Simulation summary

| Crystal | Space group | Functional | Volume per atom [Å3/atom] |
|---|---|---|---|
| Bi3 Ga2 In2 Sb1 | Pm, no. 6 | DFT (PBEsol) | 27.0 |
| S5 Te1 Zn6 | Cm, no. 8 | PET-OMAD-S (machine-learned potential) | 20.6 |
| Br1 In2 P1 | R3m, no. 160 | PET-OMAD-S+D3(BJ) (machine-learned potential) | 29.9 |
| Ba1 O6 Pb1 Zr2 | Amm2, no. 38 | DFT (PBE) | 15.1 |